Q: What does HSE give for Y substituting for Hf in a stack of amorphous HfO<sub>2</sub> sandwiched between TiN(001) electrodes (d = 2.4 Å from the electrode's outermost plane, interface 1, 1 N + 5 O coordination, 8.6×10¹³ cm^-2) (remark: one site in one model; a hybrid's energy for a metal is a doubtful reference; not checked against measurements)?
A: The formation energy at the electrode's Fermi level against hcp Y and hcp Hf is -0.71 eV.